Calculated properties

Cs₂Ca₂H₂Cl₃F (Cmcm) by HSE06 => ΔE relative to the Fmmm configuration -1.922 meV/atom